First-principles data

compound  symmetry  functional  density ρ [g/cm^3]  atomisation energy per atom [eV atom⁻¹]  Fermi-level density of states [per eV per atom]
tetragonal Ca$_{12}$Ni$_{2}$Zn$_{3}$  I4/mmm  r2SCAN  2.56  2.34  0.97